Calculated properties

According to r²SCAN, the 18 Ga atoms in In-Ga-O in the amorphous phase (In:Ga at. ratio 3:1) (defect-free, quenched sample 6) (remark: not checked against measurements; a learned potential made the glass) has a mean Ga 1s core-level binding-energy shift in the initial-state approximation for the 10 sites bonded to 4 O, with respect to the mean of all Ga sites of 0.04 eV and a mean Ga 1s core-level binding-energy shift in the initial-state approximation for the 6 sites bonded to 5 O, with respect to the mean of all Ga sites of 0.07 eV.

According to r²SCAN, the 36 Ga atoms in In-Ga-O in the amorphous phase (In:Ga at. ratio 1:1) (defect-free, quenched sample 7) (remark: not checked against measurements; a learned potential made the glass) has a mean Ga 1s core-level binding-energy shift in the initial-state approximation for the 25 sites bonded to 4 O, with respect to the mean of all Ga sites of 0.03 eV and a mean Ga 1s core-level binding-energy shift in the initial-state approximation for the 11 sites bonded to 5 O, with respect to the mean of all Ga sites of -0.08 eV.